copper (Fm-3m), O–O interstitial–interstitial complex, 108-site supercell, O–O distance 2.54 Å, 2 shared host neighbors, each O coordinated by 6 Cu / DFT (r2SCAN) / relaxation volume difference ΔΩ_rel (pair minus sum of isolated defects) -1.2 Å³ / maximum displacement d_max of the host atoms 0.31 angstrom / O Bader charge -1.14 e / nearest O–Cu separation 1.96 angstrom
aluminum (Fm-3m), Si_Al + N_i defect complex, 108-site supercell, pair separation 4.37 Å, 1 common host neighbor, N coordinated by 4 Al / DFT (r2SCAN) / relaxation volume difference ΔΩ_rel (pair minus sum of isolated defects) 0.1 Å³ / maximum displacement d_max of the host atoms 0.15 angstrom / Si Bader charge -1.64 e / nearest Si–Al separation 2.71 angstrom / displacement of Si from the ideal lattice site 0.03 angstrom / N Bader charge -2.46 e